{"formula": "bixbyite In2O3", "sg": "Ia-3", "case": "Mg_In center, at the In site with 6 O neighbors (average distance 2.19 Å), spin moment 2 μB in the +1 charge state and 1 μB in the 0 charge state", "xc": "HSE06", "remark": "the same atoms are lower as another defect; from an extrapolated curve; such barriers missed their lab check, and real ones can be far lower", "classical thermal barrier for electron capture from the 1D configuration-coordinate model, starting charge state +1 [eV]": 0.21, "Marcus barrier for conduction-band electron capture by the +1 charge state [eV]": 0.43}
{"formula": "amorphous In-Ga-Zn oxide (In:Ga:Zn = 3:2:1)", "case": "O atom (bonded to 3 In and 1 Zn; 3.76 Å from the defect) at an O vacancy with one H 2.9 Å away (charge -1; as H on metal; the missing O was bonded to 1 In, 1 Ga and 2 Zn; the metals nearest to the vacant site are Ga at 1.7 Å, In at 1.9 Å, Zn at 2.2 Å, Zn at 2.3 Å and In at 3.6 Å)", "xc": "HSE06 on r²SCAN geometries", "remark": "such values missed their lab check; a learned potential made the glass; it may ionize in a larger cell; metals trap two of the electrons, and in HSE06 such forms are almost never as stable as charge +1", "C_Q (e²qQ/h) of ¹⁷O [MHz]": 2.84}